DFT (r2SCAN) run on tetragonal CoFe6Si(111) (space group P4/mmm) finished: work function = 4.2 eV
DFT (r2SCAN) run on trigonal Ga3Mo2Zn9 (space group P-3m1) finished: bulk modulus = 114 GPa
the study of a defect (r2SCAN, against HSE06's band edges, with one trapped carrier's self-interaction removed) run on MgZnSeS (space group P3m1), Li on Mg's site finished: dopant's formation energy in mid-gap = -0.11 eV
DFT (r2SCAN) run on orthorhombic AlIr3Sc2 (space group Cmmm) finished: density = 12.41 g/cm³, energy above competing phases = 29 meV/atom, cohesive energy = 6.58 eV/atom, states at Fermi level = 0.08 per eV per atom
the study of a defect (r2SCAN, along one configuration coordinate) run on Zr3TiO8 (space group I-42m), Sb on Ti's site finished: width of the defect's emission band at half its height, at 300 K = 0.65 eV, defect's Huang-Rhys factor = 16.0
DD-RSH-CAM with spin-orbit coupling run on In3GaAl8P12 (space group P1) finished: calculated band gap = 2.4 eV
DFT (r2SCAN) run on rhombohedral Fe3Ge2 (space group R-3m) finished: volume = 14 Å³ per atom
r2SCANh run on TiSi26C27 (space group F-43m) finished: magnetic moment = 0.0 μB per atom
r2SCAN+rVV10 run on tetragonal BiIn2Te (space group I41/amd) finished: density = 7.90 g/cm³, energy above competing phases = 28 meV/atom, cohesive energy = 2.80 eV/atom, states at Fermi level = 0.29 per eV per atom
DFT (r2SCAN) run on Ca3Al2O6 (space group R3c), neutral O vacancy, O-rich finished: formation energy = 6.3 eV
DFT (r2SCAN) run on monoclinic Ca3P4Zn2 (space group C2/m) finished: magnetic moment = 0.0 μB per atom
hybrid DFT (HSE06) run on SrPo (space group Fm-3m) finished: calculated band gap = 2.3 eV